formula & symmetry & system & theory & remark & result \\
\hline
Rh2(SO4)3 & R-3 & - & DFT (r2SCAN) & - & bulk elastic modulus 74 GPa \\
Pt7RuNi8 & P4/mmm & - & DFT (r2SCAN) & - & formation energy per atom -0.09 eV/atom \\
NiY2Lu & Pnma & (010) face & DFT (r2SCAN) & on (010), C next to Y, H to Lu and Y & E_ads(dissociated CH4, adjacent fragments, r2SCAN) -1.32 eV \\
NbBiLi2O6 & R3 & - & r²SCANh & - & calculated direct band gap 3.05 eV; density ρ 6.29 g/cc; energy above the lowest-energy combination of other phases 47 meV atom⁻¹ \\